Computed values

Crystal; Symmetry; System; Method; Remark; Result; lab value
Ge3S2Te4; P3m1, trigonal; -; MS-PBEl; doubtful: it includes the strain energy of another functional's geometry; E_form 0.07 eV/atom; -
Rb2SbSeCl5; I4mm, tetragonal; -; r2SCANh; -; "computed minimum vertical band gap 1.094 eV; median energy of optical transitions 8.493 eV"; -
ordered Ir3In0.5Al0.5; P4/mmm, tetragonal; -; GGA-PBEsol; -; minimum optical phonon frequency ω_min at the Γ point (imaginary modes negative) 69.56 1/cm; -
PdNi2B (palladium nickel boride); Cmcm, orthorhombic; +1% biaxial strain in the (001) plane; r²SCAN; -; "unit-cell parameter a 2.995 Å; cell length b 8.403 Å; lattice parameter c 6.575 Å; mass density 9.417 g/cm³; average nearest-neighbour interatomic distance 2.103 Å; smallest first-neighbour distance of palladium 2.290 Å"; -
YScO3; Pnma; +1.5% uniaxial strain along [100], other dimensions held; r²SCAN; -; "median energy of optical transitions 8.739 eV; energy relative to the unstrained structure 2.709 meV per atom; σ (uniaxial, tension positive) 5.114 GPa"; -
MnS (manganese sulfide); Cmc21, orthorhombic; -; DFT-LDA; -; highest spin moment of any atom 3.661 μ_B; MnS (α, Fm-3m): ordered moment 5 μB (for Mn, low temperature, neutron diffraction)
BaSrCrSnO6; F-43m, cubic; -3% biaxial strain in the (001) plane; GGA-PBEsol; -; computed band gap 0.00 eV; -
ordered CdSe0.5Te0.5; P4/nmm, tetragonal; -; r²SCAN; -; average volume per atom 25.7 Å³ per atom; -